At the HSE06 level, TiV2N (P4/nmm) shows a density of states within about 0.4 eV of the Fermi level of 0.560 states/eV per atom.
At the PBEsol level, the V_N^0 defect (site 6 of 6) in Zr4TiNbN6 (P3m1) (48 atoms per supercell) shows a density of states within about 0.4 eV of the Fermi level of 0.375 states/eV per atom.